Computed values

We ran r2SCAN on an O atom (bonded to 1 In, 1 Ga and 2 Zn; 3.46 Å from the defect) at an O vacancy holding one H (charge -1; as H on metal; the missing O was bonded to 2 In, 1 Ga and 1 Zn; nearest metals In at 1.6 Å, In at 2.0 Å, Zn at 2.2 Å, Ga at 3.3 Å and Ga at 3.4 Å) in non-crystalline InGaZnO4 (remark: not checked against measurements; a learned potential made the glass; metals trap two of the electrons, and in HSE06 such forms are almost never as stable as charge +1; without the cell's charged background, about 0.2 eV higher per unit of positive charge; with the core hole its sign may differ) and found that its O 1s BE shift (initial state only) vs. mean O BE of the defect-free film is 0.00 eV and its O 1s binding energy shift in the initial-state approximation, relative to the same atom without the defect is -0.04 eV.